Calculated properties

When Ba4ZnO5 in Imm2, no. 44 is calculated with DFT-r2SCAN, the incompressibility is 76 GPa.
We ran DFT-r2SCAN on Zn2OH(OH) in Pmn21 and found that its incompressibility is 84 GPa.